DFT results

RPBE run on NbNO (space group I4_1md, #109), pressurized to 4 GPa finished: me* = 0.38 m_0
PBE run on C54 NbSi2 (space group Fddd) finished: crystallographic density Dx = 5.569 g/cm³, mean nearest-neighbour distance = 2.558 Å, lattice parameter a = 4.815 Å, length of lattice vector b = 8.501 Å, cell parameter along the c axis = 8.688 Å, average of the 10 shortest interatomic distances from the Nb site = 2.731 Å [experimental value: NbSi2 (hexagonal, P6222): density 5.5 g/cm³]
PBEsol run on KLaZr2O6 (space group P4/mmm) finished: volume = 14 Å3/atom
PBE run on ordered Ga0.5Al0.5P (space group P-4m2, #115) finished: crystallographic density Dx = 3.157 g/cm³, mean nearest-neighbour distance = 2.382 Å, lattice parameter a = 3.895 Å, cell parameter along the c axis = 5.500 Å, average of the 4 shortest interatomic distances from the P site = 2.384 Å